Computed values

Formula	Symmetry	System	Method	Remark	Isotropic ⁶⁹Ga hyperfine coupling a [MHz]	Axial ⁶⁹Ga hyperfine coupling b (A∥ = a + 2b) [MHz]
cubic gallium arsenide	-	Va_As-Si_As complex, charge -1, spin 1/2, about C1 symmetry, nucleus: Ga with 3 As at 2.51 to 2.65 Å and 1 Ga at 2.90 Å, 3.57 Å from the atom with the most spin	PBEsol on HSE06 geometries	this charge is never the stable one; the isotropic part lacks core polarization	229	6.20
IGZO	P2/m	Ir_Ga, Ga and Zn ordered in rows, charge 0, spin 1, about Cs symmetry, nucleus: Ga with 5 O at 1.91 to 2.04 Å, 3.12 Å from the atom with the most spin	PBEsol on HSE06 geometries	the isotropic part lacks core polarization	-19.9	0.34
zinc-blende gallium phosphide	F-43m	Pt_Ga, charge +1, spin 1, about Cs symmetry, nucleus: Ga with 4 P at 2.35 to 2.38 Å, 3.86 Å from the atom with the most spin, mean of 2 alike	PBEsol on HSE06 geometries	the ground state is unsure; rough, as it's sensitive to the k-mesh; the isotropic part lacks core polarization	38.0	3.53
hexagonal gallium nitride	-	Va_N-Mn_Ga complex, charge +2, spin 3/2, about Cs symmetry, nucleus: Ga with 4 N at 1.94 to 1.98 Å, 3.27 Å from the atom with the most spin	HSE06	may be spin-contaminated; the isotropic part lacks core polarization	22.3	1.29
beta-gallium oxide	-	F_O-Ca_Ga complex, charge +1, spin 1/2, on the O site with 3 Ga at a mean 1.91 Å and the Ga site with 6 O at a mean 2.00 Å, about C1 symmetry, nucleus: Ga with 6 O at 1.93 to 2.07 Å, 2.07 Å from the atom with the most spin	r2SCAN on HSE06 geometries	the isotropic part lacks core polarization; in a test radical the isotropic part was over 25% off the all-electron value	-44.2	-0.58
4H-silicon carbide	-	Sc_Si-Ga_Si complex, 4H polytype, charge -1, spin 1/2, on the hexagonal site of Si and the quasi-cubic site of Si, about Cs symmetry, nucleus: Ga with 4 C at 1.98 to 2.00 Å, part of the defect, 2.0 Å from the atom with the most spin	HSE06	the isotropic part lacks core polarization	-88.5	4.32
cassiterite (tin dioxide)	-	Ga_Sn-Ga_Sn complex, charge -1, spin 1/2, about Cs symmetry, nucleus: Ga with 6 O at 1.92 to 2.17 Å, part of the defect, 2.17 Å from the atom with the most spin	r2SCAN on HSE06 geometries	the isotropic part lacks core polarization; in a test radical the isotropic part was over 25% off the all-electron value	-35.5	-0.53
baddeleyite (zirconia)	-	Va_O-Ga_Zr complex, charge 0, spin 1/2, on the O site with 3 Zr at a mean 2.09 Å, about C1 symmetry, nucleus: Ga with 5 O at 1.91 to 2.10 Å, part of the defect, 4.29 Å from the atom with the most spin	PBEsol on HSE06 geometries	this charge is never the stable one; the isotropic part lacks core polarization	644	12.5